compound	system	method	length of the new Al-O bond in the product [Å]
hydroxylated m-HfO₂(1̄11) (2.3 terminal OH, 2.3 bridging OH and 2.3 H₂O per nm²)	reaction O-H* + AlMe2(OiPr) → O-AlMe(OiPr)* + CH4 (first ligand exchange), lateral cell area of 1.31 nm²	r2SCAN+rVV10	1.74